Simulation summary

crystal, space group, system, theory, out-of-plane strain normal to (0001) [%]
w-BAs, -, +2.4% biaxial strain parallel to (0001), PBEsol, -0.323
Mo₄SSe₃Te₄, #156, +1.6% biaxial strain parallel to (0001), PBE+D3(BJ), -0.661
BiIn3O6, R3, +1% biaxial strain in the (0001) plane, PBEsol, -1.159
InGa₂Bi₃, #156, +1.6% biaxial strain parallel to (0001), PBEsol, -1.194